Computed values

## aqueous species Cd(C₂H₇NO)₂(H₂O)₂²⁺, distorted octahedral, singlet, ligand bound by 2 alcohol OH and 2 amine N, protonated at coordinated alcohol O ×2; ligand, in any protonation state: ethanolamine
ωB97M-V/SMD//B3LYP-D4 with no outer waters results
WBI of the Cd–N bond to the ligand's amino group: 0.20
Wiberg bond order of the Cd–OH bond to the ligand's alcohol group: 0.06
Cd–O(H2O) WBI: 0.09